Simulation summary

| formula | space group | functional | calculated E_g (direct) [eV] | calculated density [g cm⁻³] | formation energy with respect to competing phases [meV per atom] | expt. |
|---|---|---|---|---|---|---|
| BaBe(PO4)F | Cc | r²SCAN0 | 9.68 | 4.40 | -17 | BaBe(PO4)F (babefphite, P1): density 4.31 g/cm³ (measured specific gravity, natural mineral) |